formula	symmetry	method	density of states within about 0.2 eV of the Fermi energy [states/eV per atom]
TaNi3	Pm-3n	LAK	0.892
TaZn7	Fm-3m	DFT (LDA)	0.297